Calculated properties

We ran rev-vdW-DF2 on Mo(HCl)(NH2)Cl4 adsorbed on the Mo/N-terminated (001) surface of β-Mo2N (remark: this method missed its lab check; some starts fell apart, so it may be short-lived) and found that its formation energy (against Mo(s), HCl(g), NH3(g) and H2(g)) is -5.24 eV. When Si-doped InAlP2 (P4̅m2), 1.56% Si_P, 3.4×10²⁰ cm⁻³ (long-range-ordered alloy, regularly spaced neutral dopants, constrained to the pristine r2SCAN cell, no SO coupling) is calculated with TASK on r2SCAN geometries (remark: not checked against measurements), the dopant scattering potential for holes (rms matrix element times cell volume, between states 0.48 Å⁻¹ apart and 0.17 eV from the band edge) is 220 eV Å³. We ran CCSD(T) with measured sublimation enthalpies and rev-vdW-DF2's formation energy of the solid on the reaction TiCpCl3(g) + 7 SiH2I2(g) → TiSi2(s) + CpH(g) + 7/2 SiI4(g) + 3/2 SiCl2(g) + 13/2 H2(g) and found that its reaction enthalpy at 298 K is 2.40 eV. When MoO2Cl2 on Mo3Si(110) with Si termination and an O precoverage of 16.3 per nm² (simulation cell of 1.35 nm² in the surface plane) is calculated with rev-vdW-DF2 (remark: the surface itself rearranges; the layer rearranges into a higher form than its reference, and a lower one may exist; an adsorbed state may be short-lived; it may split as it lands; the layer has a lower arrangement that the search missed; the search may have missed a lower arrangement of the layer; may include a further rebuilding of the surface), the net Bader charge on the adsorbate is -1.26 e, the work function change on adsorption is -0.48 eV and the highest harmonic wavenumber of the adsorbate is 796 cm-1. We ran rev-vdW-DF2 on Al(EtCp) adsorbed on Al/Ru-terminated RuAl(110) and found that its zero-point energy change on adsorption is 0.01 eV, its net Bader charge on the adsorbate is 0.93 e, its work function change on adsorption (one adsorbate per 1.01 nm²) is -0.84 eV and its highest harmonic wavenumber of the adsorbate is 3156 cm-1. We ran r2SCAN with semicore states on an In atom (bonded to 5 O at 2.05 to 2.23 Å) in amorphous In-Ga-Zn oxide (In:Ga:Zn = 10:1:1) (defect-free, quenched sample 6) (remark: such values missed their lab check, which had only other elements; a learned potential made the glass) and found that its quadrupole coupling C_Q of ¹¹⁵In is 356 MHz. We ran HSE06 on r2SCAN geometries on an H on metal at an O vacancy holding one H (charge -1; with two electrons trapped on metals) in low-density a-InGaZnO4 model with ρ = 5.24 g·cm⁻³ (remark: such values missed their lab check, which had only other elements; a learned potential made the glass; some sites may ionize in a larger cell; some sites include a lasting rearrangement of the glass; most sites are probably less stable than at charge +1) and found that its size of the quadrupole coupling C_Q of ²H (mean over the 7 sites where it's bonded to 1 In and 1 Zn) is 0.062 MHz and its size of the quadrupole coupling C_Q of ²H (mean over the 3 sites where it's bonded to 2 Zn) is 0.070 MHz. We ran HSE06 on an oxygen self-interstitial in cubic yttrium sesquioxide (total magnetic moment 1 μB for q = -1 and 0 μB for q = -2) (remark: one charge is never the lowest (negative U); such values missed their lab check) and found that its emission width at 0 K (electron capture at charge -1) is 0.64 eV. When an O atom (in C3NiO3; bonded to C; O-C 1.17 Å; one of 2 alike) of the adsorbed product of the step Ni(CO)4 → Ni(CO)3* + CO* on uncovered (111) face of rhodium (surface coverage 1.01 nm⁻²) is calculated with RPBE ΔSCF on r2SCAN+rVV10 geometries (remark: its lab check passed, but had no case like this; the product may have lower forms), the core-level O 1s binding energy (from the Fermi level, calibrated to one measured line) is 531.22 eV. When interstitial hydrogen in amorphous indium gallium tin oxide (In:Ga:Sn = 4:1:1) (155-atom model no. 5, EF = E_CBM, chemical potential from ½H2) is calculated with HISS (remark: a learned potential made the glass; not checked against measurements; includes a lasting rearrangement of the glass), the formation energy at the most stable site (charge -1, as a hydroxyl beside two trapped electrons) is 0.44 eV. When a Zn atom (neighbours O at 1.93, 2.00, 2.01 and 2.05 Å; nearest metal Zn at 3.02 Å) in amorphous In-Zn oxide (In:Zn = 1:1) (defect-free, quenched sample 6) is calculated with r²SCAN (remark: not checked against measurements; a learned potential made the glass), the initial-state Zn 1s binding-energy shift (relative to its element's mean in the defect-free film) is 0.25 eV. We ran r²SCAN on a substitutional yttrium impurity at the hafnium site paired with an interstitial copper atom in monoclinic hafnium(IV) oxide (space group P2_1/c) (charge 0, atom: Y with 7 O at 2.17 to 2.33 Å, part of the defect) and found that its Bader charge of Y (ground state) is 2.23 e. When an O atom (bonded to 1 Ga and 2 Zn; 2.95 Å from the defect) at interstitial H (charge -1; as H on metal; nearest metals Ga at 1.6 Å, Ga at 2.0 Å, Ga at 2.9 Å, In at 3.0 Å and Zn at 3.3 Å) in amorphous In-Ga-Zn oxide (In:Ga:Zn = 1:3:6) is calculated with r²SCAN (remark: such values missed their lab check; a learned potential made the glass; usually not the lowest form at this charge), the quadrupole coupling C_Q of ¹⁷O is 3.82 MHz and the field-gradient asymmetry η is 0.42. When a B atom (bonded to 3 Br) of gaseous boron tribromide (BBr3) (free molecule) is calculated with all-electron r2SCAN ΔSCF on r2SCAN+rVV10 geometries, the core-level B 1s binding-energy shift (relative to B bonded to 3 Cl in gaseous BCl3) is -0.72 eV. When a C atom (in C10H14InO4; bonded to O and 2 C; one of 4 alike) of the adsorbed product of the step O-H* + In(acac)3 → O-In(acac)2* + Hacac on hydroxylated w-ZnO(0001) with a bridging OH coverage of 5.6 nm⁻² (surface coverage 0.92 nm⁻²) is calculated with r2SCAN on r2SCAN+rVV10 geometries (remark: the slab has an unscreened polarization field; the product may have lower forms; less sure, as electrons probably drifted into a level that the hole pulls down), the Bader charge of C (with the core hole, counting its charge) is -0.36 e and the adsorbate's gain of Bader electrons with the core hole (which overstates the charge transfer) is 0.25. When Ge on Ga's site next to Zn on Ga's site in β-Ga2O3 (space group C2/m) (in its lowest form at each charge) is calculated with r²SCAN (remark: the pair may not be bound; not checked against measurements), the relaxation volume (charge +2, Fermi level at the valence band top) is 2.7 Å³ and the relaxation volume (charge +2, Fermi level at the conduction band bottom) is 17.1 Å³. When the reaction Sb(CH3)3(g) → Sb(CH3)2* + CH3* (dissociative adsorption) at two atoms of one trimer (bare As and bare As) on clean (2×2)-reconstructed GaAs(111)B surface (1.66 nm² slab cell) is calculated with rev-vdW-DF2//r2SCAN+rVV10 (remark: r2SCAN+rVV10 missed its lab check on barriers; a lower path may exist), the activation barrier (from the adsorbed state) is 2.32 eV, the transition-state energy (relative to the separated reactants) is 1.84 eV and the overall barrier (largest rise from any state to a later one) is 2.32 eV. When a Zn atom (bonded to 4 O; 3.98 Å from the defect) at interstitial H (charge -1; as H on metal; nearest metals Zn at 1.5 Å, Zn at 2.0 Å, Zn at 2.7 Å, Zn at 2.8 Å and Zn at 3.0 Å) in amorphous Ga-Zn oxide (Ga:Zn = 1:5) is calculated with r²SCAN (remark: not checked against measurements; a learned potential made the glass; usually not the lowest form at this charge; without the cell's charged background, about 0.2 eV higher per unit of positive charge; with the core hole its sign may differ), the initial-state Zn 1s binding-energy shift (relative to its element's mean in the defect-free film) is -0.23 eV and the initial-state Zn 1s binding-energy shift (relative to the same atom without the defect) is 0.03 eV. When an N atom (in a molecule with no bond to the surface; bonded to 2 C and Hf; accepting an H bond from N; one of 4 alike) of intact adsorbed Hf(NEtMe)4 on β-Si3N4(0001) surface with 6.0 NH2 and 6.0 NH groups per nm² (surface coverage 0.67 nm⁻²) is calculated with HSE06 ΔSCF on r2SCAN+rVV10 geometries (remark: not checked against measurements), the core-level N 1s binding-energy shift (relative to N bonded to 2 C and Hf in gaseous Hf(NEtMe)4) is -0.67 eV. We ran r2SCAN+rVV10 on tetragonal (P42/nmc) ZrO2 with Ga on 9.38% of the cation sites and V on 9.38% of the cation sites (stress-free, one quasi-random Zr26Ga3V3O64 cell) (remark: the tetragonal cell is distorted, and is tetragonal only on average) and found that its density is 5.815 g/cm³ and its effective polar phonon frequency is 258 cm-1. We ran transition-state theory with Eckart tunneling on ωB97M-V//ωB97X-D3(BJ) on the gas-phase ligand exchange TaH3Cp2 + AlH3 → TaH4Cp + AlH2Cp (remark: not checked against measurements; in ωB97M-V at 300 °C it's limited by the products' separation, so only an upper bound; part of the path wasn't followed, so the barrier may be higher) and found that its log10 of the rate constant in cm³ molecule⁻¹ s⁻¹ (100 °C, high-pressure limit) is -31.5, its log10 of the rate constant in cm³ molecule⁻¹ s⁻¹ (200 °C, high-pressure limit) is -26.0, its log10 of the rate constant in cm³ molecule⁻¹ s⁻¹ (300 °C, high-pressure limit) is -22.5 and its log10 of the rate constant in cm³ molecule⁻¹ s⁻¹ (400 °C, high-pressure limit) is -20.0. When the gas-phase formation of GaH3 and CH4 from GaH2(CH3) and H2 by protonolysis is calculated with ωB97X-D3(BJ), the Ga-C distance (reacting bond in the first reactant) is 1.96 Å, the Ga-C Mayer bond order (reacting bond in the first reactant) is 1.04, the Hirshfeld charge on the Ga in the first reactant is 0.43 e, the H-H distance (reacting bond in the second reactant) is 0.76 Å and the H-H Mayer bond order (reacting bond in the second reactant) is 1.00. When an O atom (bonded to 1 Ga and 2 Zn at 1.79 to 1.98 Å) in amorphous Ga-Zn-O with Ga:Zn = 2:1 (defect-free quenched configuration #7) is calculated with r2SCAN with semicore states (remark: such values missed their lab check; a learned potential made the glass), the quadrupole coupling C_Q of ¹⁷O is -4.43 MHz. We ran rev-vdW-DF2 on Mg in place of one Ti atom 1.1 Å below the Si/Ti-terminated Ti5Si3(0001) surface (remark: this method missed its lab check on pure metals) and found that its substitution energy (Mg taken from solid Mg, Ti returned to solid Ti) is 1.53 eV and its segregation energy (from the like site 3.8 Å deep, negative if this site is favored) is -0.07 eV.